Calculated properties

## a-InGaZnO<sub>4</sub>, O atom (bonded to 2 Ga and 1 Zn; 3.01 Å from the defect) at an O vacancy holding two H (charge 0; as two H on metals; the missing O was bonded to 1 In and 2 Ga; nearest metals Ga at 2.0 Å, Ga at 2.0 Å, In at 2.4 Å, Zn at 2.9 Å and Zn at 3.0 Å)
LAK on r2SCAN geometries results
remark: such values missed their lab check; a learned potential made the glass
quadrupole coupling C_Q of ¹⁷O: 4.53 MHz

## substitution of H<sub>3</sub>SiO<sub>4</sub>⁻ for H<sub>2</sub>O in aqueous [In(H<sub>2</sub>O)<sub>6</sub>]³⁺ to form [In(H<sub>3</sub>SiO<sub>4</sub>)(H<sub>2</sub>O)<sub>5</sub>]²⁺, ligand, in any protonation state: silicate
PBE0-D3(BJ)/SMD//B3LYP-D4 with no outer waters results
remark: the same calculation in ωB97M-V/SMD missed its lab check; the method's mean absolute error on like measurements is 8.8 log units
log10 of the binding constant at 25 °C: 18.0

## amorphous SiOₓ with x = 1.5 (modelled as Si44O66), one H2 molecule, at one cell's bottleneck, in a ring of 6 Si and 6 O atoms, centred 2.23 Å from the nearest atom of the undisturbed glass, closest contact H to O 2.46 Å, at the transition state
r2SCAN+rVV10 results
remark: the glass is a bond-switching model
harmonic wavenumber of the guest with the glass held still (highest mode): 4470 cm-1
harmonic wavenumber of the guest with the glass held still (2nd highest mode): 630 cm-1
harmonic wavenumber of the guest with the glass held still (3rd highest mode): 550 cm-1
harmonic wavenumber of the guest with the glass held still (4th highest mode): 280 cm-1
harmonic wavenumber of the guest with the glass held still (5th highest mode): 230 cm-1

## interstitial O in amorphous In2O3, at a site where it rests at charge 0 as a peroxide ion, with O bonded to In at 2.16 Å, In at 2.22 Å, and O bonded to In at 2.11 Å, In at 2.33 Å, In at 2.53 Å
r2SCAN results
remark: a learned potential made the glass; not checked against measurements, and a related check on crystals missed; one site in one model
transition level above valence band (0/-2): 0.82 eV

## vacancy-compensated antipolar Pbca-HfO<sub>2</sub> (3.12 cation% Al, 3.12 cation% Sc, 1.56% of O sites vacant), stress-free, one quasi-random Hf30AlScO63 cell
r2SCAN+rVV10 results
remark: not checked against measurements
calculated band gap (counting any defect levels): 4.3 eV

## surface reaction CH<sub>3</sub>CHCH<sub>2</sub>_ads → CH<sub>3</sub>CHCH_ads + H_ads on single-crystal Co(0001)
rev-vdW-DF2 results
remark: this method missed its lab check
activation barrier from the adsorbed reactant: 0.50 eV
energy of the transition state relative to the gas-phase reactant: -0.65 eV

## monoclinic Ga<sub>2</sub>O<sub>3</sub>, Mg<sub>Ga</sub>–V<sub>O</sub> complex, charge 0, spin 1/2, on the O site with 3 Ga at a mean 1.91 Å and the Ga site with 6 O at a mean 2.00 Å, about C1 symmetry, nucleus: Ga with 3 O at 1.84 to 1.87 Å, with the most spin
HSE06 results
remark: this charge is never the stable one; the isotropic part lacks core polarization
isotropic ⁶⁹Ga hyperfine coupling a: 2413 MHz
axial ⁶⁹Ga hyperfine coupling b (A∥ = a + 2b): 79.6 MHz

## gaseous TiCl3(NSi2H6), name: trichloro(disilylamido)titanium
ωB97M-V//ωB97X-D3(BJ) results
remark: not checked against measurements
vertical ionization energy: 10.29 eV
vertical electron affinity: 2.03 eV
adiabatic electron affinity: 2.75 eV
anion vertical detachment energy: 3.29 eV